Simulation summary

According to r²SCAN, TiPtCuAu (I-4m2) has an average atomic basin volume of titanium from Bader analysis of 9.4 Å3, an average atomic basin volume of platinum from Bader analysis of 19.4 Å3, an average atomic basin volume of copper from Bader analysis of 11.7 Å3 and an average atomic basin volume of gold from Bader analysis of 18.7 Å3.
At the r²SCAN level, the Mg-Ir-Al compound MgIr₂Al₃ (Cmmm, #65) shows an average atomic basin volume of magnesium from Bader analysis of 6.9 Å3, an average atomic basin volume of iridium from Bader analysis of 37.5 Å3 and an average atomic basin volume of aluminum from Bader analysis of 7.8 Å3.
At the r²SCAN level, the Ba-In-Sn compound Ba₆InSn₂ (Immm, #71) shows an average atomic basin volume of barium from Bader analysis of 38.6 Å3, an average atomic basin volume of indium from Bader analysis of 72.3 Å3 and an average atomic basin volume of tin from Bader analysis of 52.4 Å3.
At the r²SCAN level, the La-Zn compound La₂Zn₃ (Fdd2, #43) shows an average atomic basin volume of lanthanum from Bader analysis of 25.9 Å3 and an average atomic basin volume of zinc from Bader analysis of 22.4 Å3.
According to r²SCAN, L10 FeNi has an average atomic basin volume of iron from Bader analysis of 10.7 Å3 and an average atomic basin volume of nickel from Bader analysis of 11.7 Å3.
At the r²SCAN level, SrCa2YS4 (P2/m) shows an average atomic basin volume of strontium from Bader analysis of 17.7 Å3, an average atomic basin volume of calcium from Bader analysis of 13.5 Å3, an average atomic basin volume of yttrium from Bader analysis of 15.8 Å3 and an average atomic basin volume of sulfur from Bader analysis of 31.7 Å3.
According to r²SCAN, Zr2Ru5GeSi2 (P4/mbm) has an average atomic basin volume of zirconium from Bader analysis of 13.2 Å3, an average atomic basin volume of ruthenium from Bader analysis of 17.9 Å3, an average atomic basin volume of germanium from Bader analysis of 14.0 Å3 and an average atomic basin volume of silicon from Bader analysis of 9.8 Å3.
According to r2SCAN+rVV10, cesium thallium selenide (Cs₂Tl₂Se₃) (C2/m, #12) has an average atomic basin volume of cesium from Bader analysis of 39.1 Å3, an average atomic basin volume of thallium from Bader analysis of 31.1 Å3 and an average atomic basin volume of selenium from Bader analysis of 38.8 Å3.